RPBE on r2SCAN geometries predicts that an indium interstitial in Nb4N3 in I4/mmm (remark: not checked against measurements) has an E_sol(In) vs. bulk In of 7.56 eV.
RPBE on r2SCAN geometries predicts that Ir on Al's site in PtAl2 in Fm-3m (rich limits set by the pure elements or spontaneous vacancies, ignoring other compounds) (remark: not checked against measurements) has an Ir impurity formation energy in the Pt-rich limit, referenced to bulk Ir of 0.29 eV and an Ir impurity formation energy in the Al-rich limit, referenced to bulk Ir of 1.61 eV.
PBEsol on r2SCAN geometries predicts that Cd on P's site in MoP in P-6m2 (remark: not checked against measurements) has a solution energy of Cd relative to bulk Cd and bulk P of 3.97 eV.
RPBE on rescaled r2SCAN geometries gives B bound to the C vacancy in vanadium aluminum carbide in P6_3/mmc (B next to 6 V, including the vacancy's formation, B taken from B2H6 with release of H2, removed C referred to the pure element) (remark: not checked against measurements) a heat of solution without zero-point correction of 0.86 eV and a heat of solution with the ZPE correction calculated in r2SCAN of 0.56 eV.
r2SCAN on r2SCAN+rVV10 geometries gives one N2 molecule in LaAlO3 (amorphous) (at one cell's lowest site, centred 2.17 Å from the nearest atom of the undisturbed glass, closest contact N to O 2.69 Å) (remark: not checked against measurements; a learned potential made the glass; bonds of the glass change; counted from a lower form of the glass) a solution energy E_sol (gas-phase reference, negative = bound) of 0.69 eV.
r2SCAN+rVV10 on r2SCAN geometries gives an extra Ru atom in amorphous TeO2 (charge 0, mean over cells' lowest sites) (remark: not checked against measurements; a learned potential made the glass) a solution energy with bulk ruthenium as the reference state of 1.20 eV and a solution energy with a gas-phase Ru atom as reference of -5.48 eV.
PBEsol on r2SCAN geometries gives an osmium interstitial in titanium nitride in Fm-3m (remark: not checked against measurements) an E_sol(Os) vs. bulk Os of 11.05 eV.
DFT (r2SCAN) gives amorphous W2N with one added Al atom (relaxed from the largest voids, mean over sites) (remark: not checked against measurements; a learned potential made the glass; the glass settled further at some sites; an estimate, as the glass settled further at some sites) a solution energy with bulk aluminum as the reference state of -0.02 eV.
optB86b-vdW on r2SCAN geometries gives a sodium-for-zirconium substitution in zirconium carbide in Fm-3m (rich limits set by the pure elements or spontaneous vacancies, ignoring other compounds) (remark: not checked against measurements) a Na impurity formation energy in the Zr-rich limit, referenced to bulk Na of 6.28 eV and a Na impurity formation energy in the C-rich limit, referenced to bulk Na of 5.10 eV.
RPBE on rescaled r2SCAN geometries predicts that H bound to the Si vacancy in tungsten disilicide in I4/mmm (H next to 1 W and 4 Si, including the vacancy's formation, H taken from H2 gas, removed Si referred to the pure element) (remark: not checked against measurements; vacancy energies converge slowly with the cell's size in this crystal) has a heat of solution without zero-point correction of 1.67 eV and a heat of solution with the ZPE correction calculated in r2SCAN of 1.69 eV.
DFT (r2SCAN) gives a cadmium-for-carbon substitution in dimolybdenum carbide in Pbcn (rich limits set by the pure elements or spontaneous vacancies, ignoring other compounds) (remark: not checked against measurements) a Cd impurity formation energy in the Mo-rich limit, referenced to bulk Cd of 7.34 eV and a Cd impurity formation energy in the C-rich limit, referenced to bulk Cd of 7.85 eV.
optB86b-vdW on r2SCAN geometries predicts that Nb on Al's site in CuAl2 in I4/mcm (rich limits set by the pure elements or spontaneous vacancies, ignoring other compounds) (remark: not checked against measurements) has a Nb impurity formation energy in the Cu-rich limit, referenced to bulk Nb of 0.06 eV and a Nb impurity formation energy in the Al-rich limit, referenced to bulk Nb of 0.30 eV.
HSE06 on r2SCAN geometries gives an interstitial Ir atom in a-SiOₓ (x = 1.75) (charge +1, Fermi level at mid-gap, mean over cells' lowest sites) (remark: not checked against measurements; the glass is a bond-switching model) a solution energy with a gas-phase Ir atom as reference of -3.38 eV.
PBEsol on r2SCAN geometries predicts that a magnesium-for-molybdenum substitution in molybdenum monocarbide in P-6m2 (remark: not checked against measurements) has a solution energy of Mg relative to bulk Mg and bulk Mo of 3.72 eV.
DFT (r2SCAN) predicts that a germanium interstitial in nickel disilicide in Fm-3m (remark: not checked against measurements; it pushes an atom of Si off its site) has an E_sol(Ge) vs. bulk Ge of 4.88 eV.
PBEsol on r2SCAN geometries predicts that a lanthanum-for-tantalum substitution in Ta4N3 in I4/mmm (vacancy-ordered rock-salt structure, the lowest of the inequivalent sites) (remark: not checked against measurements) has a solution energy of La relative to bulk La and bulk Ta of 1.60 eV.
DFT (r2SCAN) predicts that a calcium-for-tungsten substitution in tungsten carbide in P-6m2 (remark: not checked against measurements; may not be converged with the cell's size) has a solution energy of Ca relative to bulk Ca and bulk W of 5.85 eV.
optB86b-vdW on r2SCAN geometries gives a tin-for-rhodium substitution in rhodium aluminide in Pm-3m (rich limits set by the pure elements or spontaneous vacancies, ignoring other compounds) (remark: not checked against measurements; may not be converged with the cell's size) a Sn impurity formation energy in the Rh-rich limit, referenced to bulk Sn of 4.72 eV and a Sn impurity formation energy in the Al-rich limit, referenced to bulk Sn of 2.99 eV.
PBEsol on r2SCAN geometries gives amorphous Ta4N with one added Re atom (relaxed from the largest voids, mean over sites) (remark: not checked against measurements; a learned potential made the glass) a solution energy with bulk rhenium as the reference state of -0.09 eV.
HSE06 on r2SCAN geometries predicts that amorphous AlN with one added Ge atom (charge +2, Fermi level at mid-gap, mean over cells' lowest sites) (remark: not checked against measurements; a learned potential made the glass) has a solution energy with a gas-phase Ge atom as reference of -1.91 eV.
optB86b-vdW on r2SCAN geometries predicts that a cobalt-for-niobium substitution in niobium disilicide in P6_222 (rich limits set by the pure elements or spontaneous vacancies, ignoring other compounds) (remark: not checked against measurements) has a Co impurity formation energy in the Nb-rich limit, referenced to bulk Co of 2.06 eV and a Co impurity formation energy in the Si-rich limit, referenced to bulk Co of 0.46 eV.
RPBE on r2SCAN geometries gives a gallium-for-silicon substitution in titanium disilicide in Cmcm (the lowest of the inequivalent sites, rich limits set by the pure elements or spontaneous vacancies, ignoring other compounds) (remark: not checked against measurements) a Ga impurity formation energy in the Ti-rich limit, referenced to bulk Ga of -0.62 eV and a Ga impurity formation energy in the Si-rich limit, referenced to bulk Ga of 0.07 eV.
r2SCAN+rVV10 on r2SCAN geometries gives an interstitial Ir atom in hydrogenated amorphous carbon (a-C:H) containing 36 at.% H (charge 0, mean over cells' lowest sites) (remark: not checked against measurements; the glass is a bond-switching model; charge or spin leaves the guest in some cells) a solution energy with bulk iridium as the reference state of 1.96 eV and a solution energy with a gas-phase Ir atom as reference of -5.62 eV.
r2SCAN on r2SCAN+rVV10 geometries gives one Cl2 molecule in amorphous organosilicate dielectric (SiCOH) containing one -CH3 group per silicon atom (simulated as Si22C22O33H66) (at one cell's lowest site, centred 1.91 Å from the nearest atom of the undisturbed glass, closest contact Cl to H 2.68 Å) (remark: not checked against measurements; the glass is a bond-switching model; for the intact gas, which may also react with the glass) a solution energy E_sol (gas-phase reference, negative = bound) of -0.10 eV.
DFT (r2SCAN) gives a carbon interstitial in tungsten in Pm-3n (most stable site, C next to 5 W, C taken from CH4 with release of H2) (remark: this method missed its lab check on heats of solution) a heat of solution without zero-point correction of 3.27 eV and a dissolution energy including zero-point vibrational energy of 2.71 eV.
DFT (r2SCAN) predicts that F bound to the Si vacancy in molybdenum disilicide in I4/mmm (F next to 1 Mo and 4 Si, including the vacancy's formation, F taken from F2 gas, removed Si referred to the pure element) (remark: not checked against measurements; vacancy energies converge slowly with the cell's size in this crystal) has a heat of solution without zero-point correction of 0.53 eV and a dissolution energy including zero-point vibrational energy of 0.54 eV.
optB86b-vdW on r2SCAN geometries predicts that a manganese interstitial in AlTa2C in P6_3/mmc (remark: not checked against measurements) has an E_sol(Mn) vs. bulk Mn of 1.96 eV.
DD-PBE0 on r2SCAN geometries predicts that amorphous Al3O3N with one added Mo atom (charge +1, Fermi level at mid-gap, mean over cells' lowest sites) (remark: not checked against measurements; a learned potential made the glass) has a solution energy with a gas-phase Mo atom as reference of -2.13 eV.
DFT (r2SCAN) gives interstitial C in TiAlN2 in I41/amd (most stable site, C takes a site of N and pushes that atom out, C next to 1 N, host N displaced off the lattice sites, C taken from diamond) (remark: not checked against measurements) a heat of solution without zero-point correction of 4.70 eV.
optB86b-vdW on r2SCAN geometries predicts that a scandium-for-palladium substitution in palladium silicide in P-62m (the lowest of the inequivalent sites, rich limits set by the pure elements or spontaneous vacancies, ignoring other compounds) (remark: not checked against measurements) has a Sc impurity formation energy in the Pd-rich limit, referenced to bulk Sc of -0.84 eV and a Sc impurity formation energy in the Si-rich limit, referenced to bulk Sc of -1.85 eV.
PBEsol on r2SCAN geometries gives amorphous Ta39Al14N47 with one added Sn atom (relaxed from the largest voids, mean over sites) (remark: not checked against measurements; a learned potential made the glass) a solution energy with bulk tin as the reference state of 2.23 eV.
PBEsol on r2SCAN geometries predicts that a lanthanum-for-ruthenium substitution in ruthenium monosilicide in Pm-3m (remark: not checked against measurements) has a solution energy of La relative to bulk La and bulk Ru of 5.80 eV.